Calculated properties

Within r²SCAN ΔSCF on HSE06 geometries, a Hf atom (bonded to 5 O at 2.04 to 2.21 Å and 1 Si at 2.93 Å; 1.9 Å from the defect's centre; 2.5 Å into the amorphous HfO2 from the interface) at an O vacancy (charge 0; 0.9 Å into the amorphous HfO2 from the interface) in a stack of HfO2/Si(001) (remark: atoms' shifts narrowly missed their lab check; one small model of the interface; the frozen core made Hf's shifts 21% too large in test molecules) is found to have a Hf 4f BE shift vs. the same atom without the defect of -0.21 eV.

Within rev-vdW-DF2//r²SCAN+rVV10, the reaction Ru(dmbd)(CO)3 → Ru(dmbd)(CO)3* (between the inhibitors; Ru(dmbd)(CO)3 = tricarbonyl(2,3-dimethylbutadiene)ruthenium) at a full inhibitor layer of (dimethylamino)trimethylsilane (bound by SiMe3(NMe2) → SiC5H14N* + ½ H2; 1.9 per nm²) on bare Ru(0001) (1.57 nm² cell) (remark: not checked against measurements; the inhibitors move aside, over an unknown barrier) is found to have a ΔE, separated reactants → adsorbed products of -2.17 eV.

The reaction Mo(CO)6 → Mo(CO)5* + CO* at a full inhibitor layer of 1,2,4-triazole (bound by triazole → C2H3N3*; 2.7 per nm²), less one molecule per cell, on W (110), bare (slab cell with a surface area of 1.48 nm²) was studied in r²SCAN+rVV10 (remark: not checked against measurements; an unconfirmed saddle), where its E_TS − E(separated reactants) equals -4.51 eV, its barrier height measured from the adsorbed state equals 0.66 eV and its transition-state energy difference between the inhibited and uninhibited surfaces (inhibited − uninhibited, each at its best site) equals 1.09 eV.

the aqueous cleavage of the Si-N bond of Si(OPO(OH)2)(OH)2-NHSiH3 (a cluster model of nitride in phosphoric acid) by OH⁻ (3 extra explicit H2O, [etchant] = 1 M, associative pathway) was studied in r²SCAN-D4/SMD//B3LYP-D4 (remark: this method missed its lab check), where its Gibbs free energy of the reactant complex relative to the separated reactants at 25 °C equals -97.8 kJ/mol, its G(TS1) − G(separated reactants) for Si–O bond formation with H transfer at 25 °C equals -39.2 kJ/mol, its relative Gibbs energy of the intermediate adduct (25 °C, separated reactants taken as zero) equals -96.4 kJ/mol, its ΔG_TS2 relative to the free reactants (Si-N breaking, T = 25 °C) equals -80.3 kJ/mol and its G(product complex) − G(separated reactants) at 25 °C equals -126.2 kJ/mol.

Within PBEsol + spin-orbit coupling + Landauer transport, the rock-salt TiN(001) / bcc W(110) junction (listed bottom to top, common cell with 12:15 surface unit cells, peak strain 1.7%, successive crystals' close-packed directions rotated 8°) (remark: the same calculation in r2SCAN missed its lab check on sharp joins of pure metals; an idealized interface) is found to have a specific resistance (resistance × area) of 1.65 fΩ m², an average interface reflection coefficient for electrons coming from the TiN below of 67.8 %, a mean reflection coefficient for electrons arriving from the top W layer of 51.1 % and a Landauer conductance per unit area of 0.3593 ×10¹⁵ S/m².

Ni(iPr-amd)2 adsorbed on Ni-terminated δ-Ni2Si(100) (axes b < a < c) (iPr-amd: N,N'-diisopropylacetamidinate) was studied in rev-vdW-DF2, where its minimum adsorbate–surface N–Ni distance equals 1.96 Å, its max. C-C bond length (adsorbate) equals 1.54 Å, its d_max(Ni-N) within the adsorbate equals 2.01 Å and its d_max(C-N) within the adsorbate equals 1.50 Å.

The removal of one surface atom as H2O(g) on pristine MgO(100) after adsorption of 8.5 HCl/nm² (A = 1.41 nm² per surface cell) was studied in rev-vdW-DF2//r²SCAN+rVV10 (remark: not checked against measurements; a rebuilt layer, which a real surface needn't reach; an upper bound), where its lowest removal energy found among the sites, with any ligands supplied by the surface equals 2.02 eV.

Within scalar-relativistic r²SCAN, an isolated pair of neutral Ca and Tl atoms (lowest electronic state found, relative to the separate atoms) (remark: not checked against measurements; lacks spin-orbit coupling, which matters here) is found to have an E_int at R = 2.8 Å of -0.512 eV.

Within PBE0-D3(BJ)//ωB97X-D3(BJ), the gas-phase dissociative electron attachment e⁻ + Ge(hmds) → Ge + hmds⁻ (hmds: bis(trimethylsilyl)amido) (remark: not checked against measurements; an atom's spin-orbit lowering may be too small) is found to have a thermochemical threshold E_th(0 K) of 1.29 eV.

P on Si's site next to interstitial H in Si2N2O (Cmc21) (charge -1, spin 1/2, about C1 symmetry, nucleus: Si with 1 O at 1.64 Å and 3 N at 1.70 to 1.72 Å, 2.73 Å from the atom with the most spin) was studied in HSE06 (remark: this charge is never the stable one; the isotropic part lacks core polarization), where its ²⁹Si principal hyperfine coupling constant (smallest in magnitude) equals -18.5 MHz, its intermediate-magnitude principal value of the ²⁹Si hyperfine tensor equals -18.9 MHz and its silicon-29 hyperfine interaction along the principal axis of strongest coupling equals -24.0 MHz.

Within r²SCAN, t-phase Hf0.5Zr0.5O2 (space group P42/nmc) (epitaxial constraint: polar phase (111), biaxial strain -1%, orientation of lowest energy for this phase, 1 SQS, Hf16Zr16O64) (remark: not checked against measurements) is found to have an average high-frequency dielectric constant ε_∞ of 4.90.

the reaction RhF2* → RhF* + F* on Al/Rh-terminated RhAl(110) was studied in optB88-vdW//rev-vdW-DF2 (remark: the same calculation in rev-vdW-DF2 missed its lab check; further bonds break past the saddle), where its forward barrier E_a,fwd, referenced to the adsorbed reactant equals 0.39 eV.

Within harmonic transition-state theory on RPBE//rev-vdW-DF2, the surface reaction CH3C(C)CH2(ads) → CH2CC(ads) + CH3(ads) on Mo/N-terminated β-Mo2N(001) is found to have a log10 of the forward rate constant in s⁻¹ at 200 °C of 2.2, a log10 of the forward rate constant in s⁻¹ at 300 °C of 4.2 and a log10 of the forward rate constant in s⁻¹ at 400 °C of 5.5.

An inhibitor layer of butylamine (bound by BuNH2 → C4H10N* + ½ H2) on bare (100) face of TiN (slab cell with a surface area of 1.78 nm²) was studied in rev-vdW-DF2//r²SCAN+rVV10 (remark: r2SCAN+rVV10 missed its lab check on layers' densities and losses), where its reaction energy per added molecule from 3.9 to 4.5 per nm² equals -0.67 eV, its reaction energy per added molecule from 4.5 to 5 per nm² equals -0.95 eV and its reaction energy per added molecule from 5 to 5.6 per nm² equals -0.71 eV.

Within r²SCAN+rVV10//rev-vdW-DF2, the reaction HCl* + O* → OH* + Cl* on Ni/Si-terminated NiSi(111) precovered with 10.4 O per nm² (1.16 nm² cell) (remark: the same calculation in rev-vdW-DF2 missed its lab check on clean surfaces' barriers; the surface itself rearranges; the layer rearranges into a lower form than its reference; the layer has a lower arrangement that the search missed; the layer rearranges into a higher form than its reference, and a lower one may exist; the search may have missed a lower arrangement of the layer; may include a further rebuilding of the surface; the top lies below the separated reactants or products) is found to have an E_act vs. separately adsorbed reactants of -0.22 eV.

The reaction Cl* + H* → HCl(g) (recombinative desorption) at two bonded surface atoms (Ge-Cl and Sn-H) on H-terminated Ge(110) except at the reaction site (lateral cell area of 1.36 nm²) was studied in RPBE//r²SCAN+rVV10 (remark: r2SCAN+rVV10 missed its lab check on barriers), where its activation energy E_a equals 1.54 eV and its reverse barrier from the adsorbed products equals 0.53 eV.